Simulation summary

## free pair of neutral lanthanum and thallium atoms, lowest state found, E(AB) − E(A) − E(B)
scalar-relativistic CCSD(T) results
remark: not checked against measurements; lacks spin-orbit coupling, which matters here
E_int at R = 1.2 Å: 159.1 eV
E_int at R = 1.3 Å: 107.2 eV
E_int at R = 1.4 Å: 73.55 eV
E_int at R = 1.5 Å: 51.03 eV
E_int at R = 1.6 Å: 35.57 eV
E_int at R = 1.8 Å: 17.15 eV

## an isolated pair of neutral Sc and Xe atoms, lowest electronic state found, relative to the separate atoms
scalar-relativistic PBE0 results
remark: not checked against measurements
E_int at R = 2 Å: 6.101 eV
E_int at R = 2.2 Å: 3.106 eV
E_int at R = 2.4 Å: 1.623 eV
E_int at R = 2.6 Å: 0.895 eV
E_int at R = 2.8 Å: 0.531 eV
E_int at R = 3 Å: 0.333 eV

## free pair of neutral phosphorus and mercury atoms, lowest state found, E(AB) − E(A) − E(B)
scalar-relativistic r2SCAN results
remark: not checked against measurements
E_int at R = 0.6 Å: 966.5 eV
E_int at R = 0.7 Å: 579.5 eV
E_int at R = 0.8 Å: 356.2 eV
E_int at R = 0.9 Å: 220.4 eV
E_int at R = 1 Å: 137.5 eV
E_int at R = 1.1 Å: 87.26 eV

## free pair of neutral arsenic and strontium atoms, lowest state found, E(AB) − E(A) − E(B)
scalar-relativistic PBE0 results
remark: not checked against measurements
E_int at R = 0.3 Å: 8046.5 eV
E_int at R = 0.35 Å: 5432.8 eV
E_int at R = 0.4 Å: 3776.3 eV
E_int at R = 0.45 Å: 2694.7 eV
E_int at R = 0.5 Å: 1991.4 eV
E_int at R = 0.6 Å: 1103.5 eV

## free pair of neutral fluorine and calcium atoms, lowest state found, E(AB) − E(A) − E(B)
scalar-relativistic r2SCAN results
remark: not checked against measurements
E_int at R = 1.5 Å: -2.709 eV
E_int at R = 1.6 Å: -4.394 eV

## an isolated pair of neutral Ne and Rb atoms, lowest electronic state found, relative to the separate atoms
scalar-relativistic Hartree-Fock results
remark: not checked against measurements
E_int at R = 3 Å: 0.121 eV

## free pair of neutral selenium and platinum atoms, lowest state found, E(AB) − E(A) − E(B)
scalar-relativistic Hartree-Fock results
remark: not checked against measurements; lacks spin-orbit coupling, which matters here
E_int at R = 1.1 Å: 134.3 eV
E_int at R = 1.2 Å: 83.28 eV
E_int at R = 1.3 Å: 51.54 eV
E_int at R = 1.4 Å: 31.53 eV
E_int at R = 1.5 Å: 18.80 eV
E_int at R = 1.6 Å: 10.69 eV

## an isolated pair of neutral Tl and Bi atoms, lowest electronic state found, relative to the separate atoms
scalar-relativistic CCSD(T) results
remark: not checked against measurements; lacks spin-orbit coupling, which matters here
E_int at R = 1.2 Å: 183.3 eV
E_int at R = 1.3 Å: 118.6 eV
E_int at R = 1.4 Å: 77.08 eV
E_int at R = 1.5 Å: 50.24 eV
E_int at R = 1.6 Å: 32.72 eV
E_int at R = 1.8 Å: 13.60 eV